{"formula": "La3Zn2Ge", "sg": "P4/mmm", "xc": "PBEsol", "remark": "without LO-TO splitting", "top zone-centre optical mode [1/cm]": 151}